Calculated properties

compound	symmetry	system	theory	remark	effective mass of electrons [mₑ]
monoclinic ScInN2	Pm	-	DFT-PBE	-	0.37
orthorhombic KScHf2O6	Pmm2	-	DFT-r2SCAN	-	0.97
monoclinic GeSiO4	C2	uniaxially strained by -1.5% along [001], zero transverse strain	DFT-PBEsol	-	0.63
cubic BaZrO3	Pm-3m	-	DFT-PBE	-	0.50
monoclinic HfGe2SiO8	C2	-	DFT-PBE	-	0.61
trigonal Ti2Si3C5	P3m1	-	DFT-PBEsol	doubtful	0.91
ZrO2	Pca21	+1.6% uniaxial strain along [001]	r²SCAN+rVV10	doubtful	1.28
Li6SbBi	R-3m	-	DFT-r2SCAN	-	0.35
orthorhombic Sr2Bi2O4BrCl	Amm2	under biaxial strain of -2.25% in the (001) plane, other dimensions fixed	DFT-PBE	doubtful	0.68
monoclinic ScInSi2O7	C2	-	DFT-PBE	-	0.53
anti-K2NiF4-type Sr4P2O	-	(001)-plane biaxial strain: +4.5%	revPBE+D3(BJ)	-	0.33
Mg2CdZn3O6	Cm	-2.25% uniaxial strain along [001], other dimensions held	vdW-DF-cx	-	0.21
orthorhombic ScIn2GaN4	Cmmm	(001)-plane biaxial strain: +2.4%	DFT-PBE	doubtful: the gap is so narrow that the bands may be inverted	0.09
YTaBr7Cl	P1	-1.2% biaxial strain in the (100) plane	optB88-vdW	doubtful	1.92
rocksalt NaBr	-	P = 4.5 GPa	LDA+SOC	-	0.28
alpha-LiFeO2-type LiInO2	-	(001)-plane biaxial strain: +2.4%	DFT-PBEsol	-	0.30
AlGa3O6	Cm	+2% biaxial strain in the (010) plane	PBE+D3(BJ)	-	0.26
trigonal TiSiO4	P-3m1	-	DFT-PBE	-	1.22
In3GaTe4	-	sheet, biaxially strained in plane by +4.5%	BLYP	-	0.14
hexagonal ScAlN2	P-6m2	-	DFT-PBEsol	-	0.53
tetragonal Bi2VAsO8	I-4	-	DFT-PBEsol	-	2.30
trigonal CdZnTe2	P3m1	(0001)-plane biaxial strain: +1.6%	PBE+D3(BJ)	-	0.08
rhombohedral MgZnSnGeO6	R3	P = 6 GPa	RPBE	-	0.27
trigonal HfTiSn2O8	P3m1	uniaxially strained by +1.5% along [0001], zero transverse strain	DFT-PBE	doubtful	2.48
tetragonal LaSi2NbO8	I-4m2	(100)-plane biaxial strain: +0.8%	DFT-PBEsol	doubtful: the k-points may have missed a band edge, or a crossing of bands	2.59
orthorhombic ZrSi2O6	C222	+2% axial strain in the [100] direction	optB88-vdW	-	0.60
SnO	-	sheet, uniaxial strain εxx = -3%, x ∥ shortest lattice vector	DFT-PBEsol	-	0.98
MgZnPI	P3m1	-	DFT-PBEsol	-	0.19
trigonal In3Ga5Se6S2	P3m1	-	r²SCAN+D4	-	0.15
Y2TaNbO8	P2	-	DFT-PBE	-	3.66
orthorhombic Zr2SnSiO8	Pmmm	-	DFT-r2SCAN	-	0.56
orthorhombic CaGa2S4	Cccm	-1.5% axial strain in the [100] direction	DFT-PBEsol	-	0.44